At the GGA-PBEsol level, rock-salt SrO (space group Fm-3m) shows a computed largest spacing between adjacent energy levels near the Fermi level of 3.196 eV and a computed occupied-unoccupied gap of 3.196 eV. Measurements on it find a band gap of 5.8 eV.
According to r²SCAN0, a neutral missing sulfur atom (site 6 of 6) in Zn7S6Te (space group R3m, #160) (42-atom cell) has a computed largest spacing between adjacent energy levels near the Fermi level of 1.702 eV and a computed occupied-unoccupied gap of 1.702 eV.
According to HSE, nitrogen substituting for oxygen (site 1 of 3) in tribarium tungstate (space group P21/c, #14) (8.33% N) has a computed largest spacing between adjacent energy levels near the Fermi level of 2.483 eV, a computed occupied-unoccupied gap of 2.483 eV, a net spin magnetization integrated over the cell of 1 μB and a maximum atom-resolved spin moment of 0.680 μB.
According to HSE06+D3, Pt2SnS4Se2 (space group P3m1, #156) has a computed largest spacing between adjacent energy levels near the Fermi level of 1.247 eV and a computed occupied-unoccupied gap of 1.247 eV.
According to HSE, scandium substituting for titanium (site 2 of 2) in barium metatitanate (space group C2221, #20) (1 in 6) has a computed largest spacing between adjacent energy levels near the Fermi level of 1.762 eV, a computed occupied-unoccupied gap of 1.368 eV, a net spin magnetization integrated over the cell of 1 μB and a maximum atom-resolved spin moment of 0.488 μB. As measured, undoped BaTiO3 (P4mm) has a band gap of 3.1 eV (single crystal).
At the r²SCAN level, iron substituting for germanium in chalcopyrite cadmium germanium diphosphide (space group I-42d, #122) (1 in 8) shows a computed largest spacing between adjacent energy levels near the Fermi level of 0.422 eV and a computed occupied-unoccupied gap of 0.422 eV. In the lab, CdGeP2 (chalcopyrite, I-42d) shows a band gap of 1.72 eV (300 K, direct, undoped).
According to HSE12, lead substituting for gallium (site 2 of 2) in Al4Ga3BN8 (space group Cm, #8) (1 in 12) has a computed largest spacing between adjacent energy levels near the Fermi level of 2.398 eV, a computed occupied-unoccupied gap of 1.352 eV, a net spin magnetization integrated over the cell of 1 μB and a maximum atom-resolved spin moment of 0.228 μB.
At the HSE level, a neutral missing arsenic atom (site 1 of 2) in Al3In2As4Sb (space group I-4m2, #119) (30-atom cell) shows a computed largest spacing between adjacent energy levels near the Fermi level of 0.932 eV and a computed occupied-unoccupied gap of 0.000 eV.
At the HSE level, a neutral oxygen interstitial in lead(II) squarate (space group I41/amd, #141) (36-atom cell) shows a computed largest spacing between adjacent energy levels near the Fermi level of 2.372 eV, a computed occupied-unoccupied gap of 2.372 eV, a net spin magnetization integrated over the cell of 2 μB and a maximum atom-resolved spin moment of 1.716 μB.
At the HSE06+D3(BJ) level, a neutral missing iodine atom in Zr2IBr5 (space group Amm2, #38) (32-atom cell) shows a computed largest spacing between adjacent energy levels near the Fermi level of 0.260 eV and a computed occupied-unoccupied gap of 0.000 eV.
According to GW (G0W0 from r²SCAN), sulfur substituting for oxygen (site 3 of 4) in hexagonal GaYO3 (space group P63cm, #185) (1 in 18) has a computed largest spacing between adjacent energy levels near the Fermi level of 4.687 eV and a computed occupied-unoccupied gap of 4.687 eV.
According to HSE, Ge substituting for Ga in ZnGaNO (space group Pca21) (1 in 8) has a computed largest spacing between adjacent energy levels near the Fermi level of 2.448 eV and a computed occupied-unoccupied gap of 0.000 eV.
At the HSE level, Cl substituting for Te (next to 3 W) in W3MoSe5Te3 (space group P1) (1 in 12) shows a computed largest spacing between adjacent energy levels near the Fermi level of 1.202 eV and a computed occupied-unoccupied gap of 0.000 eV.
At the HISS+SOC level, vanadium substituting for tantalum in ditantalum pentoxide (space group Pmmn, #59) (12.5% V) shows a computed largest spacing between adjacent energy levels near the Fermi level of 3.921 eV and a computed occupied-unoccupied gap of 3.921 eV. Measurements on Ta2O5 (phase not stated) find a band gap of 4.0 eV (n-type).
According to CAM-B3LYP, tin substituting for bismuth in hexagonal tripotassium bismuthide (space group P63/mmc, #194) (1 in 6) has a computed largest spacing between adjacent energy levels near the Fermi level of 0.815 eV, a computed occupied-unoccupied gap of 0.000 eV, a net spin magnetization integrated over the cell of 1 μB and a maximum atom-resolved spin moment of 0.566 μB.
At the HSE level, AgScSrTe3 (space group P21/m, #11) shows a computed largest spacing between adjacent energy levels near the Fermi level of 1.062 eV and a computed occupied-unoccupied gap of 1.062 eV.
According to HSE, N substituting for O (6-fold site) in Ac2O3 (space group P-3m1) (1 in 27) has a computed largest spacing between adjacent energy levels near the Fermi level of 2.271 eV, a computed occupied-unoccupied gap of 2.271 eV and a net spin magnetization integrated over the cell of 1 μB.
According to Hartree-Fock, sodium substituting for potassium in CuK2Sb (space group Cmcm, #63) (1 in 16) has a computed largest spacing between adjacent energy levels near the Fermi level of 6.919 eV and a computed occupied-unoccupied gap of 6.919 eV.
According to r²SCAN, selenium substituting for oxygen (site 2 of 2) in gold(III) phosphate (space group C2/c, #15) (12.5% Se) has a computed largest spacing between adjacent energy levels near the Fermi level of 2.250 eV and a computed occupied-unoccupied gap of 1.394 eV.
At the HSE level, a neutral missing barium atom (site 1 of 2) in NiBa3Sb2O9 (space group P-3m1, #164) (30-atom cell) shows a computed largest spacing between adjacent energy levels near the Fermi level of 1.403 eV, a computed occupied-unoccupied gap of 0.055 eV, a net spin magnetization integrated over the cell of 6 μB and a maximum atom-resolved spin moment of 1.834 μB.
At the HSE level, RhKTe2 (space group R3m, #160) shows a computed largest spacing between adjacent energy levels near the Fermi level of 0.985 eV and a computed occupied-unoccupied gap of 0.985 eV.
At the HSE level, P substituting for As (site 3 of 7) in In6GaAs7 (space group Cm) (1 in 21) shows a computed largest spacing between adjacent energy levels near the Fermi level of 0.363 eV and a computed occupied-unoccupied gap of 0.363 eV.
At the DFT-LDA level, ZrIBr2 (space group Amm2, #38) shows a computed largest spacing between adjacent energy levels near the Fermi level of 0.879 eV and a computed occupied-unoccupied gap of 0.015 eV.
According to HSE, Ge8SSe2Te5 (space group P1, #1) (remark: doubtful: the cells may differ in a second way, such as a distortion that only some of them made, so their differences needn't come from the stated change) has a computed largest spacing between adjacent energy levels near the Fermi level of 0.694 eV.